Formula; Symmetry; Case; Functional; Remark; Result
C DB backed by three Si atoms near the 4H-SiC(0001)/Al2O3 interface; -; 0.9 Å into the 4H-SiC from interface 2, the C face, (000-1), of 4H-SiC against Al2O3, total charge +1, reaction: among the atoms of C-H + H in a bond of the channel, a step that breaks C-Si, C-H and Al-H and forms C-H and C-Al; HISS; "one path at one site in one model; a more direct path may be much lower; the reactants have a lower arrangement; the same calculation in HSE06 missed its lab check"; forward reaction barrier 1.83 eV
rock salt GaN with Ca on 16.7% of the cation sites and Ta on 8.33% of the cation sites; -; stress-free, one quasi-random Ga36Ca8Ta4N48 cell; r2SCAN; the same calculation in r2SCAN+rVV10 missed its lab check; total energy relative to the wurtzite structure 494.8 meV per formula unit
AlN(10-10), with one NH2 on each top Al and one H on each top N; -; band of the wag of NH2 bonded to Al (one mode per cell) at the reacting site after the step N-H* + Hf(NMe2)4 → N-Hf(NMe2)3* + HNMe2, 0.9 nm² cell; rev-vdW-DF2; "the product may have lower forms; less sure, as it couples to atoms that were held"; harmonic vibrational frequency 657 cm⁻¹
quartz (SiO2); P3_221; As-on-Si substitution paired with a Mg-on-Si substitution (As_Si–Mg_Si), charge 0, spin 1/2, about C1 symmetry, nucleus: Si with 4 O at 1.61 to 1.63 Å, 3.77 Å from the atom with the most spin; HSE06; "HSE06, which gave the structure, may spread the hole too far; the isotropic part lacks core polarization"; "eigenvalue of A(²⁹Si) closest to zero 12.5 MHz; ²⁹Si hyperfine parameter A_2 (principal values ordered by magnitude) 16.3 MHz; ²⁹Si A-tensor eigenvalue of greatest magnitude 16.4 MHz"
NH2/NH-terminated amorphous Si3N4 (4.3 NH2/nm², 4.3 NH/nm²); -; "RuO4 adsorbed on a full inhibitor layer of trichloro(propyl)silane (bound by Si(nPr)Cl3 + H* → SiC3H7Cl2* + HCl; 2.6 per nm²), surface cell area 1.16 nm²"; HSE06-D3(BJ)//r²SCAN+rVV10; "not checked against measurements; one patch of a glass that a learned potential made; the slab has a lower form"; energy change on adsorption of the intact molecule (negative if bound) -0.40 eV
gas-phase dissociative ionization e⁻ + ZnEt(OSiMe3) → ZnEt⁺ + OSiMe3 + 2 e⁻; -; -; PBE0-D3(BJ)//ωB97X-D3(BJ); not checked against measurements; E_th (thermochemical, 0 K) 11.34 eV
SiClI3 adsorbed on the Si-terminated (112) surface of tetragonal MoSi2; -; -; r²SCAN+rVV10//rev-vdW-DF2; "the same calculation in rev-vdW-DF2 missed its lab check; an adsorbate has partly split"; "adsorption energy E_ads (negative = bound) -1.88 eV; formation energy (gas-phase reference states: HCl, SiH4, HI, H2) -4.74 eV"
the gas-phase dissociation Zn(NEt2)2⁺ → Zn(NEt2)⁺ + NEt2; -; -; ωB97M-V//ωB97X-D3(BJ); not checked against measurements; dissociation energy at 0 K 3.11 eV
V_O defect in the interface region of a-HfO2 on a-In2O3; -; interface 2, depth 6.5 Å into a-In2O3, 4 indium neighbors; TASK; "one site in one model; the glass itself may hold the carrier; not converged with the cell's size; a lower structure may be missing; the same calculation in HSE06 missed its lab check"; E(+2/0) − E_V, with E_V of amorphous In2O3 1.79 eV
the gas-phase dissociation AsH2(SiH3) → AsH(SiH3) + H; -; -; PBE0-D3(BJ)//ωB97X-D3(BJ); not checked against measurements; bond dissociation energy D_0 3.01 eV
gaseous [LiF]2; -; name: lithium fluoride dimer; ωB97X-D3(BJ); -; "Hirshfeld charge q(Li) per atom 0.53 e; Hirshfeld charge q(F) per atom -0.53 e"
ZrO2 in the tetragonal P42/nmc phase with 12.5% titanium substitution on the cation sublattice; -; 0% biaxial strain relative to the polar phase's (001) plane, lowest-energy orientation for this phase, one Zr28Ti4O64 SQS cell; r²SCAN+rVV10; "not checked against measurements; the tetragonal cell is distorted, and is tetragonal only on average"; "shortest pseudocubic lattice parameter 5.017 Å; b_pc (a_pc ≤ b_pc ≤ c_pc) 5.074 Å; longest pseudocubic lattice parameter 5.260 Å"
amorphous InGaZnO4 (cooled at 3 K/ps); -; "O atom (bonded to 1 In and 2 Ga; 2.92 Å from the defect) at an O vacancy holding two H (charge 0; as two H on metals; the missing O was bonded to 2 In and 1 Ga; nearest metals Ga at 1.9 Å, In at 2.0 Å, In at 2.5 Å, Zn at 3.1 Å and Ga at 3.4 Å)"; r2SCAN; "such values missed their lab check; a learned potential made the glass"; "¹⁷O quadrupole coupling constant (C_Q) 6.36 MHz; EFG asymmetry parameter η 0.17"
SiHBr2 adsorbed on Si-terminated Mo3Si(110); -; -; rev-vdW-DF2; -; "smallest bond length between Br of the adsorbate and Mo of the surface 2.89 Å; smallest bond length between Si of the adsorbate and Mo of the surface 2.46 Å; shortest Si-Si bond length at the adsorbate/surface interface 2.90 Å; intra-adsorbate Br–Si bond length 2.43 Å; intra-adsorbate Si–H bond length 1.50 Å"
wurtzite AlN co-doped with Ca (8.33% of cation sites) and Hf (8.33% of cation sites); -; (0001) film, 0% biaxial strain, one Al40Ca4Hf4N48 SQS, single-domain; r²SCAN+rVV10; -; "frozen-ion piezoelectric constant e33 -0.46 C/m2; e33 (internal-strain contribution) 2.19 C/m2; frozen-ion elastic constant C33 420 GPa"
amorphous Si2N2O; -; one triplet O2 molecule, at one cell's lowest site, centred 2.62 Å from the nearest atom of the undisturbed glass, closest contact O to O 2.67 Å, at rest; r²SCAN+rVV10; "a learned potential made the glass; the search can miss sites where the gas takes an electron or reacts"; "net charge of the molecule from Bader analysis -0.07 e; guest-to-free-molecule spin moment ratio 0.97; separation of the bonded atoms in the molecule 1.224 Å; largest atomic displacement u_max (glass atoms only) 0.12 Å; glass deformation energy E_def 0.04 eV"
amorphous In-Ga-Zn oxide (In:Ga:Zn = 5:1:3); -; O atom (neighbours In at 2.03 Å (which has 6 O), In at 2.08 Å (6 O), Zn at 2.11 Å (5 O), In at 2.27 Å (6 O)), defect-free, quenched sample 2; LAK ΔSCF on r²SCAN geometries; "not checked against measurements; a learned potential made the glass"; E_B(O 1s) − ⟨E_B(O 1s, defect-free film)⟩ 0.05 eV
alpha-Al2O3; -; C-on-Al substitution paired with a vacant Al site (C_Al–Va_Al), charge +1, spin 3/2, about C1 symmetry, nucleus: Al with 6 O at 1.89 to 1.95 Å, part of the defect, 3.71 Å from the atom with the most spin; HSE06; "a state with opposed spins is lower; the ground state is unsure"; "²⁷Al nuclear quadrupole coupling constant (NQCC) 3.71 MHz; EFG asymmetry parameter η 0.16; net unpaired spin inside the atomic Voronoi polyhedron 0.000 electrons"
shorted MIM capacitor with a wurtzite Al0.67Sc0.33N(0001) dielectric and Mo(110) electrodes; -; 10 cation planes thick, ordered alloy with zigzag chains of the rarer cation, bcc Mo strained to fit the film, abrupt single-domain model, at the interface that the polarization points toward; r²SCAN+rVV10; not checked against measurements; "distance between the film's outermost cation plane and the first electrode plane 2.59 Å; first-layer buckling of the electrode 0.42 Å; net Bader charge on the half of the electrode adjacent to the interface -3.18 e/nm²; mean N Bader charge (outermost N sites of the film) -2.21 e; maximum protrusion of film nitrogen beyond the film's outermost cations -0.31 Å"
AlCl3 adsorbate on the (110) face of fluorinated rutile GeO2, 5.6 terminal F/nm² and 5.6 bridging F/nm²; -; adsorbed without dissociation, 0.93/nm²; r²SCAN+rVV10; "the gap nearly closes, so it's sensitive to the cell and method; at best metastable, as a reacted form is lower in r2SCAN+rVV10"; "adsorption-induced deformation energy of the surface 0.19 eV; adsorbate distortion energy 0.28 eV; interaction term of the adsorption energy, with adsorbate and surface in their deformed geometries -1.45 eV; non-local van der Waals contribution to the adsorption energy -0.33 eV; ZPE change on adsorption 0.02 eV; highest-frequency harmonic mode of the adsorbate 567 cm⁻¹"
gaseous La(NMe2)3; -; -; PBE0-D3(BJ); -; "d(La-N), centre to ligand 2.275 Å; central La atomic charge from intrinsic atomic orbitals 1.10 e; atoms-in-molecules (AIM) charge of the central La atom 1.99 e"
outward hopping of atomic N at the W(110) facet; -; least tightly bound of 3 adsorbed N per cell (5.3 per nm²), returning to its most stable surface site from its most stable site up to 2.15 Å below, with the others kept on the surface; RPBE + harmonic transition-state theory on rescaled rev-vdW-DF2 geometries and vibrations; not checked against measurements; "decadic logarithm of the 200 °C rate coefficient in s⁻¹ 5.1; decadic logarithm of the 300 °C rate coefficient in s⁻¹ 6.4; decadic logarithm of the 400 °C rate coefficient in s⁻¹ 7.4"
polar orthorhombic (Pca21) ZrO2 with V on 12.5% of the cation sites and compensating vacancies on 3.12% of the cation sites; -; stress-free, one quasi-random Zr27V4O64 cell; HSE06 on r²SCAN+rVV10 geometries; not checked against measurements; calculated bandgap (counting any defect levels) 3.6 eV
gas-phase dissociative ionization e⁻ + Ta(vinyl)F4 → Ta(vinyl)F3⁺ + F + 2 e⁻; -; -; ωB97M-V//ωB97X-D3(BJ); not checked against measurements; E_th (thermochemical, 0 K) 12.98 eV